{"formula": "CuZn2Al", "sg": "I4/mmm", "case": "(100) surface, 7.5 Å film", "xc": "PBEsol", "specific surface energy [J/m^2]": 1.28}